Calculations on amorphous Ca0.8Hf0.2O1.2 on SiGe3 with r²SCAN with hybrid band edges (remark: a learned potential made the glass; this method failed its lab check) yield an electron barrier of 2.04 eV and a hole barrier of 2.367 eV. With HSE06, we obtain for F-43m InSb(110) on I-42d AgInTe2(110) (remark: not checked against measurements) a valence offset (film less substrate) of 0.44 eV and a conduction offset (film less substrate) of -0.27 eV. With HSE06, we obtain for In substituting for Si at the NiSi(001)/Si(001) interface (1.12×10¹⁴ cm⁻²) (remark: an idealized interface; the same calculation in r2SCAN failed its lab check) an electron barrier of 0.86 eV and a hole barrier of 0.29 eV. With r²SCAN+rVV10 with HSE06 band edges, we obtain for the LaOS(110) [Cmce]/Sr₂PdO₃(001) [Immm] heterointerface a valence offset (film less substrate) of 0.89 eV and a conduction offset (film less substrate) of 1.37 eV. With r²SCAN+rVV10 with HSE06 band edges, we obtain for a tin monosulfide/molybdenum ditelluride van der Waals heterostructure an electron barrier from the lower sheet into the upper of 0.741 eV. With r²SCAN with HSE06 band edges, we obtain for the a-HfO₂/CoHf interface (remark: a learned potential made the glass; doubtful) a hole barrier of 4.214 eV. Calculations on the cadmium selenide (100) [F-43m]/ruthenium diarsenide (101) [Pnnm] heterointerface with r²SCAN+rVV10 with HSE06 band edges yield a valence offset (film less substrate) of -0.69 eV and a conduction offset (film less substrate) of -0.29 eV. Calculations on the lithium telluride (111) [Fm-3m]/barium magnesium fluoride (010) [Cmc2₁] heterointerface with r²SCAN+rVV10 with HSE06 band edges yield a valence offset (film less substrate) of 5.97 eV and a conduction offset (film less substrate) of -0.58 eV. Calculations on PdSn4 on InAlP2(001) with r²SCAN with HSE06 band edges (remark: this method failed its lab check) yield an electron barrier of 1.12 eV and a hole barrier of 1.11 eV. Calculations on the β-AlInₓGa₁₋ₓO₃ (x = 0.25)–β-Al₁.₂₅In₀.₂₅Ga₀.₅O₃ heterointerface on a (001) β-Ga₂O₃ substrate with a dielectric-dependent hybrid+SOC yield an electron barrier from the first layer into the second of 0.130 eV, a computed first layer's gap of 5.706 eV and a computed second layer's gap of 5.923 eV. With r²SCAN with HSE06 band edges, we obtain for the zinc oxide (0001)–divanadium hydride interface (remark: this method failed its lab check) an electron barrier of 0.09 eV and a hole barrier of 2.41 eV. With r²SCAN+rVV10 with HSE06 band edges, we obtain for a film of tantalum(100) [Im-3m] on germanium telluride (100) [Fm-3m] (remark: this method failed a lab check: a barrier's change between two metals on one substrate) an electron barrier of 0.42 eV and a hole barrier of -0.14 eV. Calculations on the germanium(111) [Fd-3m]/barium trisulfide (101) [P-42₁m] heterointerface with r²SCAN+rVV10 with HSE06 band edges yield a valence offset (film less substrate) of 0.80 eV and a conduction offset (film less substrate) of -0.98 eV. With r²SCAN+rVV10 with HSE06 band edges, we obtain for P-3m1 BaMg2As2(10-11) on P6322 SrTa4O11(11-22) a valence offset (film less substrate) of 3.94 eV and a conduction offset (film less substrate) of 0.61 eV. Calculations on a sodium(110)/WC-terminated ditungsten carbide (110) (ζ-Fe2N structure) stack with r²SCAN+rVV10 yield a work of separation of 1.58 J/m², a work of adhesion (at most twice the metal's surface energy) of 0.53 J/m², a contact angle of 0 degrees and a spacing of 1.69 Å. Calculations on a film of nickel disilicide (111) [Fm-3m] on rubidium hexachlorostannate (110) [Fm-3m] with r²SCAN+rVV10 with HSE06 band edges (remark: this method failed a lab check: a barrier's change between two metals on one substrate) yield an electron barrier of 0.12 eV and a hole barrier of 3.65 eV.